Simulation summary

According to PBE0-D3(BJ)/SMD//B3LYP-D4, Zn–O bond scission in Zn(OH)(H2O)2–OSn(OH)3 by the HF2⁻ ion in water (cluster model of In-, Ga-, Zn- or Sn-based oxides like IGZO or ITO) (3 additional explicit water molecules, 1 M etchant, alternative to the lowest pathway found, incoming group binds to the metal first) (remark: this method missed its lab check; the metal has fewer neighbors than in many solids, so may react far more easily than its film; the metal may hold too few waters; ωB97M-V's barriers on metals are below measured ones; forms with a further bridge, which can be much lower, were left out) has a largest free energy barrier at 25 °C measured from the reactants or any preceding minimum of 45.9 kJ/mol.

At the optB86b-vdW on r²SCAN geometries level, a Fe substitutional on Ni (Fe_{Ni}) in nickel disilicide (Fm-3m, cubic) (rich limits from the elemental reference phases or the onset of spontaneous vacancy formation, neglecting secondary compound phases) (remark: not checked against measurements) shows a solution energy of Fe under Ni-rich conditions, relative to bulk Fe of -0.69 eV and a solution energy of Fe under Si-rich conditions, relative to bulk Fe of -1.67 eV.

At the rev-vdW-DF2 level, the reaction HCOO* → CO2* + H* on Ir(100) (remark: this method missed its lab check) shows a barrier height from the adsorbed reactant to the transition state of 0.82 eV.

At the LDA level, an uncharged 180° domain wall in an SnS-type monolayer of SiSe (started on a row with an upper metal, two walls per 10 cells) (remark: not checked against measurements; the walls overlap; the wall may be at a saddle, and functionals differ widely) shows a polar displacement ratio u_max/u_0 (peak between walls over uniform layer) of 0.88.

At the harmonic transition-state theory on RPBE//rev-vdW-DF2 level, cyclo[C(CO)CHCHCHCH]* + O* → cyclo[C(CO)CCHCHCH]* + OH* on Pt(111) shows a log10 of the forward rate coefficient in s⁻¹ per surface site at 200 °C, for unit coverages of the reactants of -0.9, a log10 of the forward rate coefficient in s⁻¹ per surface site at 300 °C, for unit coverages of the reactants of 1.7, a log10 of the forward rate coefficient in s⁻¹ per surface site at 400 °C, for unit coverages of the reactants of 3.5 and a log10 of the reverse reaction rate per site in s⁻¹ at unit coverages and 300 °C of 4.4.

According to harmonic transition-state theory on RPBE//rev-vdW-DF2, the surface reaction cyclo[C(CH2CH3)(SiH2)CHCHCHCH](ads) → cyclo[C(CH2CH3)(SiH)CHCHCHCH](ads) + H(ads) on CoSi2(110) with mixed Co/Si termination (remark: no saddle was found on the path) has a decadic logarithm of the forward rate coefficient in s⁻¹ at 200 °C of 12.0, a decadic logarithm of the forward rate coefficient in s⁻¹ at 300 °C of 12.3, a decadic logarithm of the forward rate coefficient in s⁻¹ at 400 °C of 12.6 and a log10 of the reverse reaction rate per site in s⁻¹ at unit coverages and 300 °C of 12.8.

At the DD-r²SCAN level, Sb on N's site in wurtzite AlN (P63mc) (net spin 0 μB at charge 0 and 1 μB at charge -1) (remark: such barriers missed their lab check, and real ones can be far lower) shows a classical electron capture barrier at charge 0 from the configuration coordinate diagram of 0.11 eV.

According to r²SCAN ΔSCF on r²SCAN+rVV10 geometries, a Cl atom (bonded to Hf, and to Hf of the surface; one of 2 alike) of intact adsorbed HfCl4 on pristine monoclinic HfO2(001) (coverage 0.95 × 10¹⁴ cm⁻²) (remark: not checked against measurements; the surface is metastable, as it has a lower form; partly dissociated, with a bond stretched by over 18%; a bond of the surface opens) has a Cl 2p3/2 binding energy shift relative to Cl bonded to Hf in gas-phase HfCl4 of -1.94 eV, an initial-state contribution to the Cl 2p3/2 core-level shift relative to Cl bonded to Hf in gas-phase HfCl4 of -0.71 eV and a final-state contribution to the Cl 2p3/2 core-level shift relative to Cl bonded to Hf in gas-phase HfCl4 of -1.23 eV.

According to r2SCAN, a Ta substitutional on Zr (Ta_{Zr}) in hafnium zirconate (P21, monoclinic) (ordered alloy) (remark: the spin is unsure) has a number of unpaired spins in charge state -3 of 0.0.

According to LDA, polar o-HfO2 co-doped on the cation sublattice with Y (3.12%) and P (3.12%) (zero pressure, one Hf30YPO64 SQS) (remark: not checked against measurements) has a Hill average of the bulk modulus, K_H of 220 GPa and a G_VRH of 107 GPa.

According to HSE06 on r²SCAN geometries, an O atom (bonded to 2 In and 2 Zn; 3.35 Å from the defect) at an O vacancy (charge 0; the missing O was bonded to 2 In and 1 Zn; nearest metals In at 1.6 Å, Zn at 1.6 Å, In at 2.1 Å, Zn at 2.9 Å and Zn at 3.2 Å) in indium zinc oxide (amorphous, 1 In per 2 Zn) (remark: such values missed their lab check; a learned potential made the glass) has an oxygen-17 quadrupolar coupling C_Q of -3.77 MHz.

According to LAK on r²SCAN geometries, an O atom (bonded to 3 Ga at 1.86 to 1.94 Å) in amorphous Ga-Zn oxide (Ga:Zn = 2:1) (defect-free, quenched sample 3) (remark: such values missed their lab check; a learned potential made the glass) has an oxygen-17 quadrupolar coupling C_Q of 6.07 MHz.

According to r²SCAN+rVV10//rev-vdW-DF2, the reaction Rh(cod)(Cp)* → Rh(cyclo[CCH2CH2CHCHCH2CH2CH])(Cp)* + H* on Rh(211) precovered with 1.1 (Cp) per nm² (1.78 nm² cell, cod: 1,5-cyclooctadiene) (remark: the same calculation in rev-vdW-DF2 missed its lab check on clean surfaces' barriers; the slab's lower magnetic state isn't used) has a saddle-point energy with respect to the gaseous reactant of -2.61 eV and a difference in gas-referenced transition-state energy between the covered and clean surfaces (covered − clean) of 0.83 eV.

According to HSE06 on r²SCAN geometries, an O atom (bonded to 3 Ga; 3.23 Å from the defect) at an O vacancy holding one H (charge -1; as H on metal; the missing O was bonded to 3 Ga; nearest metals Ga at 1.4 Å, Ga at 1.7 Å, Ga at 2.1 Å, Ga at 3.1 Å and Ga at 3.5 Å) in amorphous Ga2O3 (remark: such values missed their lab check; a learned potential made the glass; metals trap two of the electrons) has an oxygen-17 quadrupolar coupling C_Q of 6.05 MHz.

At the r2SCAN level, In_Zn-doped MgZnO2 (Pmc21) at 6.25% site fraction, 1.3×10²¹ In/cm³ (ordered alloy, periodically repeated neutral dopants, lattice constants fixed at the undoped r2SCAN values, no SOC) (remark: not checked against measurements) shows a carrier group velocity at the Fermi surface divided by that of the pristine host band, corrected for the array's zone folding of 0.97, a Fermi-surface spectral weight of the unfolded band of 80 %, an In band character at E_F of 19 % and a fraction of the band on the replaced host atom prior to doping, at the Fermi surface of 1.9 %.

According to harmonic transition-state theory on optB88-vdW//rev-vdW-DF2, the reaction MoOCl4* → MoOCl3* + Cl* on Si-terminated tetragonal MoSi2(112) precovered with 7.3 H per nm² (1.24 nm² cell) (remark: the same calculation in rev-vdW-DF2 missed its lab check on clean surfaces' barriers; the saddle has no imaginary mode on a rigid slab; the surface itself rearranges; the layer rearranges into a higher form than its reference, and a lower one may exist; any barrier to entering the layer is left out; may be too fast, as any rise to the separated fragments isn't counted) has a log10(s_r) at 300 °C, with s_r the reactive sticking coefficient without blocking by the layer of 0.0.

At the r²SCAN+rVV10 level, the band of the C-C stretch of CH3 bonded to C (mixed with the symmetric N-C stretch of CH2 bonded to C and N; rock of CH3 bonded to C; the higher in wavenumber of 2 such; 5 modes per cell) at the reacting site after the step O-H* + Hf(NEt2)4 → O-Hf(NEt2)3* + HNEt2 on α-cristobalite SiO2(101) surface with 4.9 single silanol groups per nm² (A_cell = 1.6 nm²) (remark: not checked against measurements; the product may have lower forms) shows a surface-normal component of the infrared intensity per cell of 230 km/mol.

At the r²SCAN with half a core hole level, an O atom (neighbours Ga at 1.82 Å (which has 4 O), Zn at 1.94 Å (4 O), In at 2.08 Å (5 O)) in amorphous indium gallium zinc oxide with an atomic ratio of In:Ga:Zn = 2:3:1 (quenched sample no. 8, free of defects, convolved with a 1 eV broadening function, energies calibrated on the observed peak of ZnO) (remark: not checked against measurements; a learned potential made the glass) shows an O K-edge XAS peak cross-section (1st of 4 peaks) of 0.99 Mb, an O K-edge XAS intensity at the top of peak 2 of 4 (as a cross section) of 0.76 Mb, an absolute height of the 3rd of 4 oxygen K-edge absorption peaks of 0.62 Mb and an O K-edge NEXAFS peak height (absolute cross section, 4th of 4 peaks) of 0.54 Mb.

According to r²SCAN+rVV10, HfO2 in the orthorhombic Pbcn structure with 9.38% Ga and 9.38% V substitution on the cation sublattice (zero pressure, one Hf26Ga3V3O64 SQS) has an effective coordination number of gallium of 5.4, a mean interatomic distance from Ga to its bonded neighbors of 1.984 Å, an effective coordination number of hafnium of 5.7, a mean interatomic distance from Hf to its bonded neighbors of 2.071 Å, an effective coordination number of vanadium of 4.7 and a mean interatomic distance from V to its bonded neighbors of 1.832 Å.

At the HSE06//r²SCAN+rVV10 level, the clean InP(110) surface after uptake of 10.9 H atoms/nm² (A = 1.47 nm² per surface cell) (remark: a rebuilt layer, which a real surface needn't reach; r2SCAN+rVV10 missed its lab check on level shifts) shows a VBM of the upper half of the slab vs. vacuum of -4.88 eV and a lowest unoccupied state in the upper half of the slab, referenced to the vacuum level of -2.44 eV.

At the r²SCAN on HSE06 geometries level, a complex of a Sn substitutional on Ga and a Ga-site vacancy (Sn_{Ga}–V_{Ga}) in wurtzite gallium mononitride (charge 0, spin 1, about Cs symmetry, nucleus: Ga with 4 N at 1.93 to 1.95 Å, 1.93 Å from the atom with the most spin, mean of 2 alike) shows a ⁶⁹Ga nuclear quadrupole coupling eQV_zz/h of 10.8 MHz and an integrated spin magnetization in the atom's Voronoi volume of -0.006 electrons.

According to r²SCAN+rVV10//rev-vdW-DF2, SiH2Cl2* → SiH2Cl* + Cl* on the Si-terminated TaSi2(10-12) surface with 7.9 CH3/nm² preadsorbed (lateral cell area: 1.53 nm²) (remark: the same calculation in rev-vdW-DF2 missed its lab check on clean surfaces' barriers; the surface itself rearranges; an adsorbed state may be short-lived; it may split as it lands; the layer has a lower arrangement that the search missed; the layer rearranges into a higher form than its reference, and a lower one may exist; the barrier may be far too high, as the top wasn't joined to the reactant; no saddle, as the path falls straight to the products; further bonds break past the saddle) has an energy of the highest point on the proposed path relative to the adsorbed reactant of 2.33 eV.

According to ωB97M-V//r²SCAN+rVV10, the reaction Fe* + 3 F* + 2 Hacac(g) → Fe vacancy + FeF(acac)2(g) + 2 HF(g) at a top Fe atom (originally bonded to 5 F) on FeF3(01-12) surface at its five-coordinated site (A = 1.33 nm² per surface cell) (remark: r2SCAN+rVV10 missed its lab check on which materials etch) has an overall energy of reaction per atom etched of 3.61 eV.

At the optB88-vdW//rev-vdW-DF2 level, atomic H adsorbed on Al/Ir-terminated IrAl(110) precovered with 2.9 PF3 per nm² (lateral cell area: 1.02 nm²) (remark: the same calculation in rev-vdW-DF2 missed its lab check on clean surfaces) shows a formation energy relative to H2(g) of -0.63 eV and a ΔΔE_ads vs. clean surface (positive = weaker binding) of -0.05 eV.

According to r2SCAN, substitutional La on the Ni site in amorphous Ni50Zr50 (mean of the per-site values) (remark: not checked against measurements; a learned potential made the glass; only 1 site gave a value; sites were chosen for an easy hop of the host's atom) has an energy barrier for hopping into an adjacent Ni vacancy of 0.16 eV.

According to harmonic transition-state theory on RPBE//rev-vdW-DF2, the reaction Hf(CH3)(Cp)* → Hf(CH3)* + (Cp)* on Hf/N-terminated HfN(100) (remark: DFT didn't follow the whole path) has a decadic logarithm of the forward rate coefficient in s⁻¹ at 200 °C of -7.2, a decadic logarithm of the forward rate coefficient in s⁻¹ at 300 °C of -3.7, a decadic logarithm of the forward rate coefficient in s⁻¹ at 400 °C of -1.3 and a log10 of the reverse reaction rate per site in s⁻¹ at unit coverages and 300 °C of 7.9.

At the HSE06 on r²SCAN geometries level, an O atom (bonded to 2 In and 1 Ga; 3.03 Å from the defect) at an O vacancy (charge 0; the missing O was bonded to 1 In and 2 Ga; nearest metals Ga at 1.6 Å, In at 1.7 Å, Ga at 1.9 Å, Ga at 3.0 Å and Ga at 3.4 Å) in amorphous In-Ga oxide (In:Ga = 1:2) (remark: such values missed their lab check; a learned potential made the glass) shows an oxygen-17 quadrupolar coupling C_Q of 4.43 MHz.

According to r²SCAN+rVV10, monolayer H-terminated Ge(111) (one H per top Ge atom) after uptake of a further 3.2 H atoms per nm² (A = 1.25 nm² per surface cell) (remark: a rebuilt layer, which a real surface needn't reach) has a mean Bader charge before the modification, lifted surface Ge bonded to 1 H of the added atoms of 0.31 e and a mean Bader charge after the modification, lifted surface Ge bonded to 1 H of the added atoms of 0.97 e.

According to a collision-limit estimate on ωB97M-V//PBE0-D3(BJ), the gas-phase reaction Li(C5Me5) → Li + C5Me5 (remark: not checked against measurements) has an upper bound on log10(k∞/s⁻¹) at 200 °C of -17.1, an upper bound on log10(k∞/s⁻¹) at 300 °C of -11.1 and an upper bound on log10(k∞/s⁻¹) at 400 °C of -6.9.

At the RPBE//rev-vdW-DF2 level, the dissociation of adsorbed ZnCl2 into adsorbed ZnCl and Cl on W(110) (remark: this method puts whole depositions too far uphill) shows an energy change of the surface reaction, each species adsorbed on its own of -0.68 eV.

According to LAK ΔSCF on r²SCAN geometries, a Ti atom (bonded to 2 N at 1.86 Å and 2 O at 1.87 Å; 1.8 Å from the defect's centre; 0.9 Å outside the electrode's outer plane) at a Ti vacancy (in the electrode's outer plane) in a stack of TiN(001)/m-HfO2(010)/TiN(001) (+3.7 O/nm²) (remark: atoms' shifts narrowly missed their lab check; one small model of the interface; includes a wider rearrangement of the stack; atoms move off their sites) has a defect-induced shift in the Ti 2p binding energy of the same atom of 0.24 eV.

At the r²SCAN+rVV10 level, diamond(100)-(2×1):H (one H on each dimer atom) with 4.0 HCl/nm² adsorbed (A = 1.01 nm² per surface cell) (remark: a rebuilt layer, which a real surface needn't reach; this method missed its lab check on level shifts) shows a ΔV_vac relative to the unmodified surface, referenced to the bulk-like potential in the slab interior of 0.73 eV.